compound & case & theory & smallest-magnitude principal value of the ¹⁷O hyperfine tensor [MHz] & principal component of A(¹⁷O) with the second-largest magnitude [MHz] & largest-magnitude principal value of the ¹⁷O hyperfine tensor [MHz] & core-polarization contribution to the ¹⁷O isotropic hyperfine coupling constant [MHz] \\
\hline
rutile (TiO$_{2}$) & Ru dopant on a Ti site, charge +2, spin 1, about C2 symmetry, nucleus: O with 1 Ru at 1.84 Å and 2 Ti at 2.12 to 2.13 Å, 1.84 Å from the atom with the most spin, mean of 2 alike & hybrid DFT (HSE06) & 3.70 & 17.2 & -21.9 & 2.11 \\